First-principles data

(21-30)-oriented wurtzite CuI surface, outermost layer CuI, subsurface CuI, from the bulk band edges
functional: r2SCAN+rVV10
ionization energy: 5.0 eV
measured: CuI (F-43m): ionisation energy 6 eV (photoemission threshold)

KGaBr4 (space group R3c), (11-20) surface, ending in 2 Br over Br
functional: r2SCAN+rVV10
out-of-plane displacement of outer bromine atoms (positive away from the slab centre): 0.14 Å

Ag2CdO4 (space group I4_1/a, no. 88), substitutional In on the Cd site (In_Cd), host decomposition products as atomic reservoirs
functional: r2SCAN with HSE06 band edges
remark: further charges may be stable
E_f(q = +1, E_F = E_VBM): -1.23 eV

Ca(SCN)2 (space group C2/c), interstitial H
functional: HSE06
(+/-) charge transition level above the VBM: 2.21 eV
(+/-) charge transition level below the CBM: 2.39 eV